- CsPbBr3 (R-3c), (0001) in-plane biaxial strain of +3%: HSE06 a 8.710 Å, unit-cell parameter c 19.37 Å, volumetric mass density 4.539 g/cm3, average nearest-neighbor distance ⟨dNN⟩ 3.191 Å, shortest Pb–neighbor distance in the first coordination shell 3.041 Å, maximum first-shell bond length around lead 3.041 Å; vs experimental value: unstrained CsPbBr3 (orthorhombic, Pnma): density = 4.87 g/cm³ (300 K)